First-principles data

HSE06 run on 4H-silicon carbide, v_{C}-Ge_{Si} complex, hk pair with h on the Si sublattice and k on the C sublattice, net magnetic moment 0 μB when the charge is +2 and 1 μB when it is +1 (remark: the carrier changes its orbital on the way; such barriers missed their lab check, and real ones can be far lower) finished: Marcus activation energy for electron capture by the defect in charge state +2 = 0.38 eV, classical barrier for hole capture at charge state +1 (configuration-coordinate diagram) = 0.48 eV, activation barrier for capture of a hole at charge +1, Marcus model = 0.53 eV
HSE06 run on ordered Hf₀.₅Zr₀.₅O₂ in Pc, point defect Si_{Hf}, net magnetization 0 μB (q = 0), 1 μB (q = -1), metastable geometry for q = 0 (remark: other motions may carry the capture; the host also self-traps holes; from an extrapolated curve; such barriers missed their lab check, and real ones can be far lower) finished: activation barrier for capture of a hole at charge -1, Marcus model = 1.14 eV